First-principles data

Within hybrid DFT (HSE06), BeFe2Si (P4/mmm) (remark: doubtful: it relaxed to a cell whose proportions differ from the given one's by over 8%) is found to have a calculated bandgap of 0.00 eV.